PET-OMat-S (machine-learned potential) run on V2Mn3CoSi2 in R3m finished: volume = 11 Å³ per atom
r2SCAN meta-GGA run on Pt5In in C2/m, monoclinic finished: volume = 16 Å³ per atom